{"formula": "bare NiSi(010), in the setting Pnma, whose b is the shortest axis", "case": "O atom (bonded to C and Al, and to Si of the surface) of intact adsorbed AlMe2(OiPr), coverage 0.44 per nm²", "xc": "r²SCAN+rVV10", "remark": "the thin slab distorts; the surface is metastable, as it has a lower form; at best metastable, as a reacted form is lower", "d_O-C [Å]": 1.48, "d_O-Al [Å]": 1.90, "d(O–Si_surf) [Å]": 1.75, "z − z(top heavy atom of the adsorbate-free surface) [Å]": 1.7}